Calculated properties

At the HSE06 on r²SCAN geometries level, an O atom (bonded to 3 In; 3.17 Å from the defect) at an O vacancy holding one H (charge +1; as H on metal; the missing O was bonded to 2 In and 1 Ga; nearest metals Ga at 1.8 Å, In at 2.2 Å, In at 3.0 Å, Ga at 3.7 Å and Ga at 3.7 Å) in non-crystalline InGaZnO$_4$ (remark: such values missed their lab check; a learned potential made the glass; the sign means little, as η is near 1) shows a quadrupole coupling C_Q of ¹⁷O of 4.37 MHz.

According to r2SCAN, an O atom (bonded to 3 Ga; 2.50 Å from the defect) at an O vacancy holding two H (charge +2; as one H on metal and a hydroxyl; the missing O was bonded to 4 Ga; nearest metals Ga at 1.8 Å, Ga at 2.1 Å, Ga at 2.2 Å, Ga at 2.4 Å and Ga at 3.3 Å) in non-crystalline Ga$_2$O$_3$ (remark: such values missed their lab check; a learned potential made the glass) has a quadrupole coupling C_Q of ¹⁷O of -4.80 MHz and a field-gradient asymmetry η of 0.85.